Simulation summary

LiFeAsO4 (#74)
functional: r2SCAN+U
heat of formation: -1.78 eV atom⁻¹

Ni3Al6Si (#42)
functional: r2SCAN
heat of formation: -0.46 eV atom⁻¹